step MoCl$_5$* + Al* → MoCl$_4$* + AlCl* on Mo(110) with a preadsorbed Al coverage of 14.3 nm⁻², 1.12 nm² surface supercell | rev-vdW-DF2 (remark: this method missed its lab check on clean surfaces' barriers; it may split as it lands; a lower path, on which other bonds change too, may exist) | E$_{TS}$ − E$_{IS}$, with the reactants adsorbed separately as the initial state 0.78 eV
step HCOOH* + O* → HCOO* + OH* on Ru(10$\bar{1}$5) with a preadsorbed O coverage of 8.9 nm⁻², 1.35 nm² surface supercell | rev-vdW-DF2 (remark: this method missed its lab check on clean surfaces' barriers; the layer rearranges into a higher form than its reference, and a lower one may exist; the search may have missed a lower arrangement of the layer; a lower minimum lies just before the saddle; the top lies below the separated reactants or products) | E$_{TS}$ − E$_{IS}$, with the reactants adsorbed separately as the initial state -0.05 eV
W(C$_2$H$_5$)Cl$_5$ + H → WCl$_5$ + C$_2$H$_6$ reaction with all species adsorbed on W(110) | rev-vdW-DF2 (remark: this method missed its lab check; only an estimate, as no saddle converged) | E$_{TS}$ − E$_{IS}$, with the reactants adsorbed separately as the initial state 0.08 eV
reaction Hf(N(CH3)2)3N* + H* → Hf(N(CH3)2)2N* + HN(CH3)2* on Hf/N-terminated HfN(100) | RPBE//rev-vdW-DF2 (remark: a much lower path may exist) | E$_{TS}$ − E$_{IS}$, with the reactants adsorbed separately as the initial state 2.28 eV
the reaction Al(CH3)2* + NiCl2* → Al(CH3)2Cl* + NiCl* on Al-terminated Ni2Al3(10-11) | optB88-vdW//rev-vdW-DF2 (remark: the same calculation in rev-vdW-DF2 missed its lab check; the saddle is only one stage's, and another may be higher; DFT didn't follow the whole path) | E$_{TS}$ − E$_{IS}$, with the reactants adsorbed separately as the initial state 0.08 eV
the reaction cyclo[CCH2CHCHCCHCHCH]* + O* → cyclo[CCHCHCHCCHCHCH]* + OH* on Rh(100) | RPBE//rev-vdW-DF2 | E$_{TS}$ − E$_{IS}$, with the reactants adsorbed separately as the initial state 0.86 eV
the reaction IrCp(CO)2* + O* → IrCp(CO)* + CO2* on Ir(211) precovered with 7.7 O per nm², 1.82 nm² cell | optB88-vdW//rev-vdW-DF2 (remark: the same calculation in rev-vdW-DF2 missed its lab check on clean surfaces' barriers; an adsorbed state may be short-lived; the barrier may be too low, as DFT didn't follow the whole path; DFT didn't follow the whole path) | E$_{TS}$ − E$_{IS}$, with the reactants adsorbed separately as the initial state 1.84 eV
the reaction Ru(acac)2* + H* → Ru(acac)* + Hacac* on Al/Ru-terminated RuAl(110), Hacac: acetylacetone (enol), acac: acetylacetonate | RPBE//rev-vdW-DF2 (remark: the saddle is only one stage's, and another may be higher; DFT didn't follow the whole path) | E$_{TS}$ − E$_{IS}$, with the reactants adsorbed separately as the initial state 1.99 eV